DFT results

formula	symmetry	theory	net spin moment [μB/atom]
Ni$_{9}$Pd$_{2}$Pt	P4/mmm	r2SCAN	0.70
CoNi$_{2}$Cu	P4/mmm	r2SCAN	0.78
Li$_{3}$NiOF$_{3}$	P4/mmm	r2SCAN+U	0.00
Co$_{2}$HfTe$_{3}$	P2$_{1}$/m	r2SCAN+rVV10	0.00